PBE+D3 gives trigonal Mg2Cl3Br [P3m1] (remark: doubtful: it includes the strain energy of another functional's geometry) a formation energy of -1.9 eV atom⁻¹. MACE-MPA-0 (machine-learned potential) predicts that tetragonal Ge2ZrTiO6 [P4/mmm] has a formation energy of -2.1 eV atom⁻¹. DFT (PBE) predicts that orthorhombic Hf2PbBaO6 [Pmm2] (remark: doubtful: it includes the strain energy of another functional's geometry) has a formation energy of -3.0 eV atom⁻¹. DFT (PBEsol) predicts that WMoSi4 [Cmmm] (remark: doubtful: it includes the strain energy of another functional's geometry) has a formation energy of -0.5 eV atom⁻¹. DFT-LDA gives SrMnIn2 [I4/mmm] (remark: not the ground state) a formation energy of 0.1 eV atom⁻¹. PET-MAD-S 1.6 (machine-learned potential) predicts that TaMo3S2Te6 [P-6m2] (remark: doubtful: it includes the strain energy of another functional's geometry) has a formation energy of -0.4 eV atom⁻¹. rSCAN gives hexagonal Ge3As4 [P6_3/m] (remark: doubtful: it includes the strain energy of another functional's geometry) a formation energy of 0.2 eV atom⁻¹. LAK predicts that Hf2GeO6 [I4/mmm] (remark: doubtful: it includes the strain energy of another functional's geometry) has a formation energy of -2.9 eV atom⁻¹. In experiments on RbCl (Fm-3m), the formation enthalpy is -430.5 kJ/mol (298 K). PET-OMAD-S (machine-learned potential) predicts that B1 RbCl has a formation energy of -2.0 eV atom⁻¹. PBE+U gives orthorhombic Ni3AgF7 [Imma] a formation energy of -2.1 eV atom⁻¹. r2SCAN meta-GGA gives rhombohedral AgYOS [R3m] (remark: doubtful: it includes the strain energy of another functional's geometry) a formation energy of -1.9 eV atom⁻¹. DFT-LDA gives CdHgAsCl [P3m1] (remark: doubtful: it includes the strain energy of another functional's geometry) a formation energy of -0.3 eV atom⁻¹. r2SCAN meta-GGA gives Ba2Hf7Se16 [R-3] (remark: doubtful: it includes the strain energy of another functional's geometry) a formation energy of -1.6 eV atom⁻¹. DFT (PBE) gives tetragonal Pb3S2Se [I4/mmm] a formation energy of -0.5 eV atom⁻¹. DFT (PBE) gives cubic Fe4NbHf [F-43m] a formation energy of -0.2 eV atom⁻¹. PET-OMat-S (machine-learned potential) gives orthorhombic SnIr2Mn2Si [Pmn2_1] a formation energy of -0.2 eV atom⁻¹. RPBE gives monoclinic Sn2CuAg2Ni3 [Pm] (remark: doubtful: it includes the strain energy of another functional's geometry) a formation energy of 0.1 eV atom⁻¹. DFT (PBE) predicts that orthorhombic SnGeS3Se [Ima2] (remark: doubtful: it includes the strain energy of another functional's geometry) has a formation energy of -0.2 eV atom⁻¹. DFT (PBE) gives hexagonal FeV4Sc9 [P6_3/mmc] a formation energy of 0.1 eV atom⁻¹. DFT (PBEsol) gives orthorhombic Nb2S5 [Pmmn] a formation energy of -0.7 eV atom⁻¹. r2SCAN+D3(BJ)-ATM predicts that Al3B5N8 [P3m1] has a formation energy of -0.6 eV atom⁻¹. optB88-vdW gives rhombohedral GeBiSbTe4 [R3m] (remark: doubtful: it includes the strain energy of another functional's geometry) a formation energy of -0.1 eV atom⁻¹. DFT-LDA gives trigonal WSSe [P-3m1] a formation energy of -0.9 eV atom⁻¹. PBEsol+D3 gives rhombohedral Sn2RbSb3O12 [R-3] (remark: doubtful: it includes the strain energy of another functional's geometry) a formation energy of -1.3 eV atom⁻¹. Experiment gives CuSe (Cmcm) a formation enthalpy of -36.8 kJ/mol, or -0.1907 eV/atom (β, 298 K). PET-MAD-S 1.6 (machine-learned potential) predicts that CuSe [Cmcm] (remark: doubtful: it includes the strain energy of another functional's geometry) has a formation energy of -0.2 eV atom⁻¹. DFT (PBEsol) predicts that a 2D sheet of ReMoS4 has a formation energy of -0.7 eV atom⁻¹. DFT (PBE) predicts that Cu2ZnSnO4 [P-3m1] (remark: doubtful: it includes the strain energy of another functional's geometry) has a formation energy of -0.7 eV atom⁻¹. DFT (PBEsol) gives trigonal In2YbSb2 [P-3m1] a formation energy of -0.3 eV atom⁻¹. rSCAN predicts that trigonal Zr2TiO6 [P-3m1] has a formation energy of -3.5 eV atom⁻¹. DFT (PBE) predicts that monoclinic Zr3HfC4 [C2/m] has a formation energy of -0.9 eV atom⁻¹. revPBE predicts that CdMg4S5 [R3m] (remark: doubtful: it includes the strain energy of another functional's geometry) has a formation energy of -1.3 eV atom⁻¹. PET-OMAD-S (machine-learned potential) gives tetragonal PdHfSiP [P4/nmm] a formation energy of -0.8 eV atom⁻¹.